Simulation summary

crystal; space group; system; theory; remark; result
24R-SiC; -; P atom occupying a C lattice site, lattice site 3a (0 0 0.11), growth environment most favourable for its incorporation; r2SCAN with HSE06 band edges; -; "ΔEf(q = +1) with the Fermi energy at the VBM -0.07 eV; ΔEf(q = 0) with the Fermi energy at the VBM 2.47 eV"
tetragonal BaSrAg2Te2F2; P4mm, tetragonal; Sr vacancy, at the defect's most favorable μ limit; r2SCAN with HSE06 band edges; further charges may be stable; ΔEf(q = -2) with the Fermi energy at the VBM 2.15 eV
triclinic C22H8F8; P-1, triclinic; Cl atom occupying a F lattice site, most favourable growth environment for this defect, position 2i, (x, y, z) = (0.49, 0.99, 0.35); r2SCAN+rVV10 with HSE06 band edges; -; ΔEf(q = 0) with the Fermi energy at the VBM 0.25 eV
CaGa2O4; Pna21; Ga vacancy, site 4a at 0.15 0.24 0.35, in the growth that favours it most; r2SCAN with HSE06 band edges; further charges may be stable; ΔEf(q = -3) with the Fermi energy at the VBM 12.24 eV